DFT results

When Zr₃TaSi₂Ge₂ [Fmmm] is calculated with PBE (remark: doubtful: the cell and its end members may not have kept one structure), the energy of mixing from Zr2SiGe and Ta2SiGe in the Pmmm structure is 13.96 meV/atom.